ordered In0.5Ga0.5P [P4/mmm, no. 123] by RPA@r2SCAN => energy relative to the composition-weighted average of InP and GaP in their Fm-3m forms 57.83 meV per atom